First-principles data

With DFT (PBEsol), we obtain for WPd8 (I4/mmm) a B0 of 223 GPa. Calculations on tetragonal NiCoCaSi2 (P4_2/mmc, tetragonal) with vdW-DF-C09 yield a N(E) within ~0.2 eV of EF of 0.716 states/eV per atom. With PET-OMat-S+D3(BJ) (machine-learned potential), we obtain for trigonal Al3Ga3As2Sb4 (P3m1, trigonal) an elastic stiffness constant C44 of 24.17 GPa, a νH of 0.274, a Vickers hardness (empirical model) of 4.455 GPa, a longitudinal acoustic velocity (polycrystalline average) of 4.469 km s⁻¹, a transverse sound velocity vt of the polycrystalline aggregate of 2.494 km s⁻¹ and a θD^el of 275.4 K. With DFT (PBEsol), we obtain for orthorhombic SnCdPb2Te4 (Cmme, orthorhombic) (remark: doubtful: it relaxed to a cell whose proportions differ from the given one's by over 8%) a N(E) within ~0.4 eV of EF of 0.134 states/eV per atom and a total-energy difference E − E(ordered I4/mmm) of -10.03 meV per atom. Calculations on trigonal TaZrSe2Te2 (P-3m1, trigonal) (at 1 GPa) with HSE06+D3(BJ) yield a N(E) within ~0.2 eV of EF of 0.372 states/eV per atom. Calculations on rhombohedral TlICl6 (R-3m, rhombohedral) with DFT (PBEsol) yield a ρ_calc of 3.540 g cm⁻³, a mean nearest-neighbour distance of 2.651 Å, an a-axis length of 6.850 Å, a cell parameter along the c axis of 18.84 Å and a mean first-shell distance ⟨R⟩ for the Cl site of 2.485 Å. With DFT-LDA, we obtain for cubic NiNb7 (Im-3m, cubic) (same cell size and shape as V7Ni) a magnetization M of 0.00 Bohr magnetons per atom. Calculations on monoclinic Pd3Si4 (C2/m, monoclinic) with SevenNet-l3i5 (machine-learned potential) yield a formation enthalpy of -0.35 eV/atom. With DFT (PBEsol), we obtain for ZrSnPt2S8 (C2/m) a mean atomic volume of 21.1 Å³/atom. With PET-OMat-S (machine-learned potential), we obtain for monoclinic Rh4Ta4As3P (Pm, monoclinic) a formation enthalpy of -0.56 eV/atom. With PET-OMat-S (machine-learned potential), we obtain for rhombohedral KHoSe2 (R-3m, rhombohedral) a formation enthalpy of -1.76 eV/atom. With HISS, we obtain for CsVCl6 (R-3m) a computed energy gap of 2.38 eV.